DFT results

SnSiO4 (Cmmm) was studied in TASK, where its average electron effective mass equals 0.33 m₀.
Within PBE, Rb3KSe2Br12 (P-4m2) is found to have an average electron effective mass of 0.42 m₀.